First-principles data

transition-state theory on rev-vdW-DF2//r2SCAN+rVV10 predicts that the reaction O-H* + Hf(MeCp)2Me2 → O-Hf(MeCp)Me2* + MeCpH (Hf(MeCp)2Me2 = dimethylbis(methylcyclopentadienyl)hafnium) at a full inhibitor layer of acetylacetone (enol) (bound by Hacac + OH* → C5H7O2* + H2O; 3.3 per nm²), less one molecule per cell, on amorphous HfO2 film surface with an areal OH density of 6.7/nm² (supercell area 1.19 nm², p_gas = 10 Pa) (remark: not checked against measurements; from a constrained structure, not a true saddle; one patch of a glass that a learned potential made; the final products' energy is unknown; with estimated vibrations) has a log10 of the net turnover frequency in s⁻¹ at 150 °C, neglecting competing reactions of -44.4, a log10 of the net turnover frequency in s⁻¹ at 250 °C, neglecting competing reactions of -36.4 and a log10 of the net turnover frequency in s⁻¹ at 350 °C, neglecting competing reactions of -31.0.

r2SCAN+rVV10 gives the reaction MoOCl4 → MoOCl3* + Cl* on amorphous SiO2 with a surface F density of 4.1 nm⁻² (1.45 nm² periodic slab model) (remark: not checked against measurements; one patch of a glass that a learned potential made; the slab has a lower form) a reaction energy to the adsorbed products, relative to the separated reactants of -0.93 eV.

transition-state theory on r2SCAN+rVV10 gives the reaction [C6H12BO2]* + Ru(EtCp)2 → EtCp* + [C6H12BO2]Ru(EtCp)* (Ru(EtCp)2 = bis(ethylcyclopentadienyl)ruthenium) at a full inhibitor layer of pinacolborane (bound by HBpin → BC6H12O2* + ½ H2; 2.5 per nm²) on bare Ru(0001) (1.57 nm² cell, gas at 10 Pa) (remark: not checked against measurements; from a constrained structure, not a true saddle; the final products' energy is unknown; with estimated vibrations) a log10 of the net turnover frequency in s⁻¹ at 150 °C, neglecting competing reactions of -64.7, a log10 of the net turnover frequency in s⁻¹ at 250 °C, neglecting competing reactions of -52.7 and a log10 of the net turnover frequency in s⁻¹ at 350 °C, neglecting competing reactions of -44.4.

r2SCAN+rVV10 gives the reaction [C4H9S]* + MoCl5 → Cl* + [C4H9S]MoCl4 at a full inhibitor layer of butanethiol (bound by BuSH + OH* → C4H9S* + H2O; 3.1 per nm²), less one molecule per cell, on amorphous Ta2O5 film surface with an areal OH density of 4.7/nm² (1.27 nm² periodic slab model) (remark: not checked against measurements; one patch of a glass that a learned potential made; the slab has a lower form) a transition-state energy relative to the separated reactants of -1.43 eV, an activation energy from the adsorbed state of 0.07 eV, a reaction energy to the adsorbed products, relative to the separated reactants of -1.50 eV and an energy of the separated products relative to the separated reactants of -0.60 eV.

transition-state theory on optB88-vdW//r2SCAN+rVV10 predicts that the reaction Ru(tmm)(CO)3 → Ru(tmm)(CO)2* + CO* (Ru(tmm)(CO)3 = tricarbonyl(trimethylenemethane)ruthenium) at a full inhibitor layer of (dimethylamino)trimethylsilane (bound by SiMe3(NMe2) → SiC3H9* + C2H6N*; 1.1 per nm²), less one molecule per cell, on Mo(110) with a (2×1) array of threefold-coordinated O adatoms at a coverage of 0.5 ML (supercell area 1.82 nm², p_gas = 10 Pa) (remark: not checked against measurements; the product can fall back, so it assumes a further step that takes 1 s; with estimated vibrations) has a log10 of the net turnover frequency in s⁻¹ at 150 °C, neglecting competing reactions of -4.8, a log10 of the net turnover frequency in s⁻¹ at 250 °C, neglecting competing reactions of -6.8 and a log10 of the net turnover frequency in s⁻¹ at 350 °C, neglecting competing reactions of -8.1.

r2SCAN+rVV10 predicts that the reaction Ru(chd)(CO)2* + H2 → RuH(chd)(CO)2* + H* (with that H on an atom that held the fragment) on TiN(111), with a full layer of O in the places of the next N, and H on one O in three, carrying the product of Ru(chd)(CO)3 → Ru(chd)(CO)2* + CO (0.93 nm² periodic slab model) (remark: not checked against measurements; other bonds change too) has a reaction energy to the adsorbed products, relative to the separated reactants of 0.33 eV.

HSE06-D3(BJ)//r2SCAN+rVV10 gives the reaction Mo(PhEt)2 → C16H19Mo* + H* (by C-H scission; Mo(PhEt)2 = bis(ethylbenzene)molybdenum) on W native oxide, modeled as a-WO3 with 4.1 OH/nm² (1.46 nm² periodic slab model) (remark: not checked against measurements; its electronic state is in doubt; one patch of a glass that a learned potential made) a reaction energy to the adsorbed products, relative to the separated reactants of -0.05 eV.

transition-state theory on rev-vdW-DF2//r2SCAN+rVV10 predicts that the reaction HfCl4 → HfCl3* + Cl* at a full inhibitor layer of (dimethylamino)dimethyl(3,3,3-trifluoropropyl)silane (bound by SiMe2(C2H4CF3)(NMe2) → SiC6H13NF3* + CH3*; 1.3 per nm²), less one molecule per cell, on bare tungsten(110) (supercell area 1.48 nm², p_gas = 10 Pa) (remark: not checked against measurements; the product can fall back, so it assumes a further step that takes 1 s; with estimated vibrations) has a log10 of the net turnover frequency in s⁻¹ at 150 °C, neglecting competing reactions of 1.2, a log10 of the net turnover frequency in s⁻¹ at 250 °C, neglecting competing reactions of 1.1 and a log10 of the net turnover frequency in s⁻¹ at 350 °C, neglecting competing reactions of 1.0.

optB88-vdW//r2SCAN+rVV10 predicts that MoO2Cl2 adsorbed on a full inhibitor layer of acetylacetone (enol) (bound by Hacac + OH* → C5H7O2* + H2O; 2.8 per nm²), less one molecule per cell, on (0001) surface of wurtzite CoO bearing 5.7 bridging OH groups per square nanometre, representing cobalt native oxide (1.40 nm² periodic slab model) (remark: not checked against measurements; includes a rearrangement of the surface; this method nearly closes the oxide's gap) has an adsorption energy for molecular (undissociated) adsorption, negative if favorable of -3.22 eV.

transition-state theory on r2SCAN+rVV10 predicts that the reaction O-H* + Ru(EtCp)2 → O-Ru(EtCp)* + EtCpH (Ru(EtCp)2 = bis(ethylcyclopentadienyl)ruthenium) at a full inhibitor layer of (dimethylamino)trimethylsilane (bound by SiMe3(NMe2) + H* → SiC3H9* + C2H7N; 2.8 per nm²) on hydroxyl-covered wurtzite ZnO(0001) (bridging OH coverage 5.6 nm⁻²) (supercell area 1.44 nm², p_gas = 10 Pa) (remark: not checked against measurements; from a constrained structure, not a true saddle; the polar slab has an unscreened field; with estimated vibrations) has an Arrhenius activation energy of the reaction from the adsorbed state at 250 °C of 4.73 eV, a base-10 logarithm of the Arrhenius A factor for reaction from the adsorbed precursor state in s⁻¹ at 250 °C of 12.9, a log10 of the forward rate constant from the adsorbed state (s⁻¹) at 250 °C of -32.6 and a log10 γ (γ = reaction probability per collision) at 250 °C of -47.0.

optB88-vdW//r2SCAN+rVV10 gives the reaction Hf(NMe2)4 → C8H23HfN4* + H* (by C-H scission, on the surface's metal atoms; Hf(NMe2)4 = tetrakis(dimethylamido)hafnium) at a full inhibitor layer of aniline (bound by aniline → C6H6N* + ½ H2; 3.9 per nm²), less one molecule per cell, on distorted cubic TaN(100), bare (1.54 nm² periodic slab model) (remark: not checked against measurements; its electronic state is in doubt; the ideal slab's distortion is peculiar to this cell) a reaction energy to the adsorbed products, relative to the separated reactants of -2.11 eV.

transition-state theory on r2SCAN+rVV10 predicts that tetrakis(dimethylamido)hafnium adsorbed on a full inhibitor layer of bis(dimethylamino)dimethylsilane (bound by SiMe2(NMe2)2 + H* → SiC4H12N* + C2H7N; 2.0 per nm²) on amorphous MoO3 surface bearing 4.1 OH groups per square nanometer, a model of the native oxide on Mo metal (1.46 nm² periodic slab model) (remark: not checked against measurements; one patch of a glass that a learned potential made; with estimated vibrations) has an Arrhenius parameter Ea of molecular desorption at 250 °C of 1.14 eV, a log₁₀ of the Arrhenius prefactor for desorption of the intact molecule, in s⁻¹, at 250 °C of 20.4, a lg(k_des/s⁻¹), molecular desorption, T = 150 °C of 6.8, a lg(k_des/s⁻¹), molecular desorption, T = 250 °C of 9.4 and a lg(k_des/s⁻¹), molecular desorption, T = 350 °C of 11.2.

r2SCAN+rVV10 predicts that the reaction Mo(cht)(CO)2* + H2 → MoH(CO)2(cht·H)* (and then MoC9H10O2 leaves to the gas) on Si(100)-(2×1), with one H on each dimer atom, carrying the product of Mo(cht)(CO)3 → Mo(cht)(CO)2* + CO (1.18 nm² cell) (remark: not checked against measurements) has an activation energy from the adsorbed state of 1.13 eV, a transition-state energy relative to the separated reactants of 1.07 eV, a reaction energy to the adsorbed products, relative to the separated reactants of 0.46 eV, an energy of the separated products relative to the separated reactants of 0.99 eV and an energy required to desorb the gaseous product of 0.53 eV.

transition-state theory on optB88-vdW//r2SCAN+rVV10 gives the reaction Ru(acac)3 → C15H20O6Ru* + H* (by C-H scission; Ru(acac)3 = tris(acetylacetonato)ruthenium) on bare (001) face of TiSi2 in the C54 structure (Strukturbericht notation) (supercell area 1.57 nm², p_gas = 10 Pa) (remark: r2SCAN+rVV10 missed its lab check on sticking probabilities; assumes that the H is carried off; crowded by its periodic images; other bonds change too; the adsorbed molecule has a nearly broken bond; the slab has a lower form) a log10 of the net turnover frequency in s⁻¹ at 150 °C, neglecting competing reactions of 1.7, a log10 of the net turnover frequency in s⁻¹ at 250 °C, neglecting competing reactions of 3.6, a log10 of the net turnover frequency in s⁻¹ at 350 °C, neglecting competing reactions of 4.0 and a log10 of the net turnover frequency in s⁻¹ at 450 °C, neglecting competing reactions of 4.0.

optB88-vdW//r2SCAN+rVV10 predicts that the reaction [C6H5O]* + Ru(EtCp)2 → EtCp* + [C6H5O]Ru(EtCp) (Ru(EtCp)2 = bis(ethylcyclopentadienyl)ruthenium) at a full inhibitor layer of phenol (bound by phenol → C6H5O* + H*; 1.7 per nm²) on a-Si3N4 with an areal density of 4.3 per nm² for NH2 and 4.3 per nm² for NH (1.16 nm² periodic slab model) (remark: not checked against measurements; from a constrained structure, not a true saddle; its edge-sharing tetrahedra may be unusually reactive; one patch of a glass that a learned potential made; the slab has a lower form) has a transition-state energy relative to the separated reactants of 4.16 eV and an activation energy from the adsorbed state of 5.48 eV.

transition-state theory on HSE06-D3(BJ)//r2SCAN+rVV10 predicts that the reaction Ru(EtCp)* + H2 → RuH(EtCp)* + H* (with that H on an atom that held the fragment) on AlN(0001), with NH2 on three in four of the top Al atoms and NH3 on the rest, carrying the product of N-H* + Ru(EtCp)(NC4H4) → N-Ru(EtCp)* + pyrrole (supercell area 1.00 nm², p_gas = 10 Pa) (remark: not checked against measurements; the polar slab has an unscreened field; the precursor's own reaction is doubtful; the product can fall back, so it assumes a further step that takes 1 s) has a log10 of the net turnover frequency in s⁻¹ at 150 °C, neglecting competing reactions of -9.9, a log10 of the net turnover frequency in s⁻¹ at 250 °C, neglecting competing reactions of -10.1, a log10 of the net turnover frequency in s⁻¹ at 350 °C, neglecting competing reactions of -10.2 and a log10 of the net turnover frequency in s⁻¹ at 450 °C, neglecting competing reactions of -10.4.